## Hg6S5Se (No. 156)
PET-MAD-S 1.6 (machine-learned potential) results
min. optical phonon freq. at Γ (imag. as negative): 15.85 cm-1